Relaxed structures from a DFT study of Al(EtCp)Cl2 adsorbed on Al-terminated Ni2Al3(10-11)

They can include metastable forms and reference structures, such as a clean host or a free molecule. Learned potentials proposed many of the starting structures, and made any amorphous part.

A slab (Al97C7Cl2H9Ni48), relaxed in rev-vdW-DF2 with the first 80 atoms held:
163
Lattice="14.4624 0 0 -5.5086 13.3723 0 0 0 27.5" pbc="T T F"
Al 3.022 0.398 6
Al 11.372 2.069 6
Al 5.26 3.741 6
Al -0.852 5.412 6
Al 7.498 7.084 6
Al 1.386 8.755 6
Al 9.737 10.427 6
Al 3.625 12.099 6
Al 5.679 1.039 6.107
Al 8.526 1.554 6.054
Al -0.432 2.711 6.107
Al 2.414 3.226 6.054
Al 7.918 4.382 6.107
Al 10.764 4.897 6.054
Al 1.806 6.054 6.107
Al 4.652 6.569 6.054
Al 10.156 7.725 6.107
Al -1.46 8.24 6.054
Al 4.044 9.397 6.107
Al 6.891 9.912 6.054
Al -2.068 11.068 6.107
Al 0.779 11.583 6.054
Al 6.283 12.74 6.107
Al -5.333 13.255 6.054
Ni 1.365 1.507 7.418
Ni 9.716 3.178 7.418
Ni 3.604 4.85 7.418
Ni -2.508 6.521 7.418
Ni 5.842 8.193 7.418
Ni -0.27 9.864 7.418
Ni 8.081 11.536 7.418
Ni 1.969 13.207 7.418
Ni 10.133 0.478 7.528
Ni 4.022 2.149 7.528
Ni 12.372 3.821 7.528
Ni 6.26 5.492 7.528
Ni 0.148 7.164 7.528
Ni 8.498 8.835 7.528
Ni 2.386 10.507 7.528
Ni -3.725 12.178 7.528
Al 5.819 0.945 8.839
Al -0.292 2.617 8.839
Al 8.058 4.288 8.839
Al 1.946 5.96 8.839
Al 10.296 7.631 8.839
Al 4.184 9.303 8.839
Al -1.928 10.974 8.839
Al 6.423 12.646 8.839
Al 2.973 0.43 8.892
Al 8.477 1.587 8.946
Al 11.324 2.102 8.892
Al 2.365 3.258 8.946
Al 5.212 3.773 8.892
Al 10.716 4.929 8.946
Al -0.9 5.445 8.892
Al 4.604 6.601 8.946
Al 7.45 7.116 8.892
Al -1.508 8.273 8.946
Al 1.338 8.788 8.892
Al 6.843 9.944 8.946
Al 9.689 10.459 8.892
Al 0.73 11.616 8.946
Al 3.577 12.131 8.892
Al -5.381 13.287 8.946
Ni 10.275 0.383 10.257
Ni 4.163 2.054 10.257
Ni 12.514 3.726 10.257
Ni 6.402 5.397 10.257
Ni 0.29 7.069 10.257
Ni 8.64 8.74 10.257
Ni 2.529 10.412 10.257
Ni -3.583 12.083 10.257
Ni 12.932 1.025 10.366
Ni 6.82 2.696 10.366
Ni 0.708 4.368 10.366
Ni 9.058 6.04 10.366
Ni 2.946 7.711 10.366
Ni -3.166 9.383 10.366
Ni 5.185 11.054 10.366
Ni -0.927 12.726 10.366
Al 8.609 1.508 11.644
Al 10.85 4.84 11.639
Al -1.385 8.18 11.644
Al 0.855 11.532 11.649
Al 5.789 0.965 11.708
Al -0.315 2.631 11.721
Al 2.499 3.179 11.653
Al 8.023 4.316 11.725
Al 1.925 5.98 11.726
Al 4.752 6.519 11.698
Al 7.403 7.148 11.742
Al 10.258 7.654 11.725
Al 6.975 9.839 11.698
Al -1.957 10.995 11.709
Al 6.393 12.66 11.731
Al -5.258 13.193 11.653
Al 2.936 0.455 11.784
Al 11.291 2.123 11.778
Al 5.167 3.801 11.769
Al -0.932 5.467 11.779
Al 1.282 8.812 11.753
Al 4.146 9.329 11.753
Al 9.646 10.489 11.767
Al 3.533 12.173 11.752
Ni 13.113 0.902 13.212
Ni 6.994 2.594 13.185
Ni 0.89 4.245 13.21
Ni 9.25 5.911 13.174
Ni 3.111 7.608 13.201
Ni -3.002 9.26 13.185
Ni 5.344 10.942 13.201
Ni -0.751 12.608 13.226
Ni 1.283 1.561 13.3
Ni 9.638 3.231 13.28
Ni 3.55 4.946 13.314
Ni -2.587 6.573 13.279
Ni 5.756 8.251 13.295
Ni -0.382 9.931 13.253
Ni 7.973 11.548 13.313
Ni 1.865 13.287 13.254
Al 8.758 1.391 14.435
Al 2.727 3.057 14.422
Al 11.04 4.711 14.427
Al 7.508 7.077 14.4
Al -1.214 8.083 14.434
Al 1.375 8.749 14.438
Al 1.072 11.388 14.414
Al 3.631 12.115 14.436
Al -5.059 13.03 14.423
Al 3.034 0.388 14.5
Al 5.588 1.135 14.454
Al 11.377 2.034 14.488
Al -0.511 2.762 14.477
Al 5.33 3.829 14.463
Al 7.887 4.436 14.499
Al -0.821 5.418 14.489
Al 1.749 6.102 14.479
Al 10.095 7.734 14.498
Al 9.687 10.331 14.46
Al -2.188 11.115 14.455
Al 6.224 12.768 14.494
Al 3.988 9.435 14.581
Al 4.805 6.523 14.67
Al 6.995 9.787 14.669
Cl 4.699 6.703 16.975
Cl 6.805 9.832 16.966
Al 4.27 9.255 17.1
H 1.621 6.795 17.468
H 2.607 11.955 17.603
H 1.133 9.716 17.794
C 2.897 11.045 18.126
C 2.124 9.86 18.22
C 1.293 6.913 18.513
H 0.389 7.54 18.509
C 4.145 10.814 18.741
H 4.973 11.515 18.812
H 1.008 5.921 18.891
C 2.873 8.874 18.913
C 4.153 9.457 19.219
H 3.263 6.835 19.41
C 2.403 7.522 19.367
H 4.942 8.983 19.801
H 2.048 7.623 20.41

A slab (Al97C7Cl2H9Ni48), relaxed in rev-vdW-DF2 with the first 80 atoms held:
163
Lattice="14.4624 0 0 -5.5086 13.3723 0 0 0 27.5" pbc="T T F"
Al 3.022 0.398 6
Al 11.372 2.069 6
Al 5.26 3.741 6
Al -0.852 5.412 6
Al 7.498 7.084 6
Al 1.386 8.755 6
Al 9.737 10.427 6
Al 3.625 12.099 6
Al 5.679 1.039 6.108
Al 8.526 1.554 6.054
Al -0.432 2.711 6.108
Al 2.414 3.226 6.054
Al 7.918 4.382 6.108
Al 10.764 4.897 6.054
Al 1.806 6.054 6.108
Al 4.652 6.569 6.054
Al 10.156 7.725 6.108
Al -1.46 8.24 6.054
Al 4.044 9.397 6.108
Al 6.891 9.912 6.054
Al -2.068 11.068 6.108
Al 0.779 11.583 6.054
Al 6.283 12.74 6.108
Al -5.333 13.255 6.054
Ni 1.365 1.507 7.418
Ni 9.716 3.178 7.418
Ni 3.604 4.85 7.418
Ni -2.508 6.521 7.418
Ni 5.842 8.193 7.418
Ni -0.27 9.864 7.418
Ni 8.081 11.536 7.418
Ni 1.969 13.207 7.418
Ni 10.133 0.478 7.528
Ni 4.022 2.149 7.528
Ni 12.372 3.821 7.528
Ni 6.26 5.492 7.528
Ni 0.148 7.164 7.528
Ni 8.498 8.835 7.528
Ni 2.386 10.507 7.528
Ni -3.725 12.178 7.528
Al 5.819 0.945 8.839
Al -0.292 2.617 8.839
Al 8.058 4.288 8.839
Al 1.946 5.96 8.839
Al 10.296 7.631 8.839
Al 4.184 9.303 8.839
Al -1.928 10.974 8.839
Al 6.423 12.646 8.839
Al 2.973 0.43 8.892
Al 8.477 1.587 8.946
Al 11.324 2.102 8.892
Al 2.365 3.258 8.946
Al 5.212 3.773 8.892
Al 10.716 4.929 8.946
Al -0.9 5.445 8.892
Al 4.604 6.601 8.946
Al 7.45 7.116 8.892
Al -1.508 8.273 8.946
Al 1.338 8.788 8.892
Al 6.843 9.944 8.946
Al 9.689 10.459 8.892
Al 0.73 11.616 8.946
Al 3.577 12.131 8.892
Al -5.381 13.287 8.946
Ni 10.275 0.383 10.257
Ni 4.163 2.054 10.257
Ni 12.514 3.726 10.257
Ni 6.402 5.397 10.257
Ni 0.29 7.069 10.257
Ni 8.64 8.74 10.257
Ni 2.529 10.412 10.257
Ni -3.583 12.083 10.257
Ni 12.932 1.025 10.366
Ni 6.82 2.696 10.366
Ni 0.708 4.368 10.366
Ni 9.058 6.04 10.366
Ni 2.946 7.711 10.366
Ni -3.166 9.383 10.366
Ni 5.185 11.054 10.366
Ni -0.927 12.726 10.366
Al 8.612 1.499 11.636
Al 10.847 4.841 11.646
Al 0.857 11.534 11.642
Al -5.254 13.201 11.648
Al 5.801 0.96 11.711
Al -0.301 2.638 11.716
Al 2.499 3.195 11.658
Al 5.175 3.785 11.749
Al 8.022 4.311 11.731
Al 4.749 6.5 11.684
Al 10.278 7.638 11.708
Al -1.376 8.175 11.675
Al 1.28 8.833 11.72
Al 4.141 9.328 11.745
Al 6.953 9.849 11.654
Al -1.952 10.998 11.685
Al 6.394 12.649 11.723
Al 2.934 0.466 11.772
Al 11.298 2.121 11.793
Al -0.952 5.465 11.779
Al 1.881 6.004 11.787
Al 7.416 7.152 11.755
Al 9.629 10.486 11.771
Al 3.546 12.157 11.789
Ni 13.107 0.904 13.203
Ni 7.027 2.558 13.193
Ni 3.573 4.904 13.234
Ni 9.242 5.913 13.183
Ni 3.111 7.585 13.158
Ni -3.039 9.298 13.155
Ni -0.403 9.924 13.218
Ni -0.753 12.622 13.197
Ni 1.287 1.575 13.282
Ni 9.645 3.228 13.285
Ni 0.9 4.305 13.298
Ni -2.562 6.609 13.33
Ni 5.743 8.228 13.258
Ni 5.338 10.901 13.268
Ni 7.976 11.59 13.292
Ni 1.877 13.24 13.281
Al 1.302 8.652 14.341
Al 8.84 1.32 14.403
Al 2.717 3.069 14.425
Al 5.328 3.77 14.427
Al 11.064 4.731 14.415
Al 7.475 7.013 14.437
Al 7.163 9.682 14.415
Al -2.16 11.148 14.426
Al 1.01 11.35 14.42
Al -5.065 13.079 14.426
Al 3.045 0.414 14.485
Al 5.618 1.102 14.462
Al 11.416 2.085 14.518
Al -0.507 2.787 14.45
Al 7.892 4.402 14.506
Al -0.761 5.532 14.529
Al 10.045 7.775 14.451
Al 9.734 10.421 14.491
Al 3.585 11.993 14.497
Al 6.161 12.802 14.466
Al 4.841 6.453 14.622
Al -1.413 8.263 14.589
Al 3.954 9.311 14.614
Al 2.062 5.995 14.757
C 4.205 6.768 16.525
Al 0.41 7.428 16.566
C 2.73 6.33 16.76
C 4.187 8.234 16.856
H 5.104 8.834 16.926
Cl -1.562 8.647 16.969
Cl -0.55 5.438 17.097
H 4.905 6.236 17.201
H 2.652 5.354 17.261
H 1.034 10.6 17.261
C 3.044 8.602 17.533
C 2.091 7.48 17.611
H 3.544 10.657 17.778
C 2.865 9.915 18.233
C 1.437 10.46 18.278
H 1.845 7.234 18.663
H 0.758 9.779 18.811
H 1.41 11.434 18.788
H 3.225 9.777 19.272

A slab (Al97C7Cl2H9Ni48), relaxed in rev-vdW-DF2 with the first 80 atoms held:
163
Lattice="14.4624 0 0 -5.5086 13.3723 0 0 0 27.5" pbc="T T F"
Al 3.022 0.398 6
Al 11.372 2.069 6
Al 5.26 3.741 6
Al -0.852 5.412 6
Al 7.498 7.084 6
Al 1.386 8.755 6
Al 9.737 10.427 6
Al 3.625 12.099 6
Al 5.679 1.039 6.108
Al 8.526 1.554 6.054
Al -0.432 2.711 6.108
Al 2.414 3.226 6.054
Al 7.918 4.382 6.108
Al 10.764 4.897 6.054
Al 1.806 6.054 6.108
Al 4.652 6.569 6.054
Al 10.156 7.725 6.108
Al -1.46 8.24 6.054
Al 4.044 9.397 6.108
Al 6.891 9.912 6.054
Al -2.068 11.068 6.108
Al 0.779 11.583 6.054
Al 6.283 12.74 6.108
Al -5.333 13.255 6.054
Ni 1.365 1.507 7.418
Ni 9.716 3.178 7.418
Ni 3.604 4.85 7.418
Ni -2.508 6.521 7.418
Ni 5.842 8.193 7.418
Ni -0.27 9.864 7.418
Ni 8.081 11.536 7.418
Ni 1.969 13.207 7.418
Ni 10.133 0.478 7.528
Ni 4.022 2.149 7.528
Ni 12.372 3.821 7.528
Ni 6.26 5.492 7.528
Ni 0.148 7.164 7.528
Ni 8.498 8.835 7.528
Ni 2.386 10.507 7.528
Ni -3.725 12.178 7.528
Al 5.819 0.945 8.839
Al -0.292 2.617 8.839
Al 8.058 4.288 8.839
Al 1.946 5.96 8.839
Al 10.296 7.631 8.839
Al 4.184 9.303 8.839
Al -1.928 10.974 8.839
Al 6.423 12.646 8.839
Al 2.973 0.43 8.892
Al 8.477 1.587 8.946
Al 11.324 2.102 8.892
Al 2.365 3.258 8.946
Al 5.212 3.773 8.892
Al 10.716 4.929 8.946
Al -0.9 5.445 8.892
Al 4.604 6.601 8.946
Al 7.45 7.116 8.892
Al -1.508 8.273 8.946
Al 1.338 8.788 8.892
Al 6.843 9.944 8.946
Al 9.689 10.459 8.892
Al 0.73 11.616 8.946
Al 3.577 12.131 8.892
Al -5.381 13.287 8.946
Ni 10.275 0.383 10.257
Ni 4.163 2.054 10.257
Ni 12.514 3.726 10.257
Ni 6.402 5.397 10.257
Ni 0.29 7.069 10.257
Ni 8.64 8.74 10.257
Ni 2.529 10.412 10.257
Ni -3.583 12.083 10.257
Ni 12.932 1.025 10.366
Ni 6.82 2.696 10.366
Ni 0.708 4.368 10.366
Ni 9.058 6.04 10.366
Ni 2.946 7.711 10.366
Ni -3.166 9.383 10.366
Ni 5.185 11.054 10.366
Ni -0.927 12.726 10.366
Al 8.6 1.504 11.642
Al 10.848 4.85 11.649
Al -1.376 8.183 11.639
Al 0.853 11.523 11.643
Al 5.791 0.965 11.706
Al -0.324 2.635 11.734
Al 2.49 3.164 11.653
Al 8.028 4.307 11.71
Al 1.927 5.973 11.719
Al 4.736 6.523 11.652
Al 10.258 7.661 11.729
Al 4.156 9.325 11.733
Al 6.989 9.86 11.695
Al 9.641 10.492 11.741
Al -1.966 10.995 11.724
Al 6.387 12.671 11.748
Al -5.249 13.186 11.691
Al 2.933 0.459 11.771
Al 11.281 2.144 11.757
Al 5.175 3.797 11.786
Al -0.932 5.466 11.778
Al 7.405 7.144 11.771
Al 1.306 8.81 11.78
Al 3.52 12.154 11.751
Ni 13.094 0.92 13.194
Ni 7.002 2.576 13.226
Ni 0.891 4.246 13.209
Ni 9.227 5.941 13.184
Ni 3.129 7.589 13.215
Ni -2.975 9.251 13.182
Ni 5.345 10.95 13.19
Ni -0.768 12.603 13.181
Ni 1.264 1.52 13.311
Ni 9.613 3.258 13.265
Ni 3.523 4.906 13.301
Ni -2.584 6.571 13.279
Ni 5.788 8.289 13.317
Ni -0.353 9.916 13.283
Ni 7.989 11.593 13.287
Ni 1.858 13.271 13.251
Al 5.566 1.083 14.448
Al 8.845 1.337 14.393
Al 2.688 3.007 14.425
Al 10.979 4.75 14.449
Al 4.973 6.394 14.42
Al -1.171 8.044 14.425
Al 9.727 10.397 14.398
Al 1.01 11.434 14.431
Al 3.603 12.067 14.438
Al 2.981 0.312 14.468
Al 11.397 2.114 14.455
Al -0.471 2.729 14.505
Al 5.275 3.726 14.502
Al 7.824 4.481 14.456
Al -0.855 5.36 14.488
Al 1.718 6.11 14.471
Al 7.574 7.186 14.466
Al 10.14 7.764 14.51
Al 1.424 8.772 14.491
Al 3.998 9.437 14.499
Al -2.146 11.085 14.493
Al 6.189 12.811 14.55
Al -5.211 13.114 14.635
Al 7.026 9.879 14.666
H 8.25 1.191 16.673
Cl 6.864 10.13 17.027
Al 6.7 12.538 16.997
Cl 9.048 13.066 16.993
H 2.086 12.233 17.404
H 6.273 0.034 17.63
C 8.264 0.905 17.756
H 10.61 2.637 17.829
C 1.776 13.129 17.966
C 9.675 0.63 18.172
C 10.721 1.604 18.161
H 7.902 1.812 18.272
C 11.896 1.027 18.627
C 4.705 12.798 18.625
H 12.853 1.525 18.766
H 4.173 11.859 18.768
C 6.12 12.997 18.902
H 1.716 12.853 19.029
H 6.7 12.385 19.597
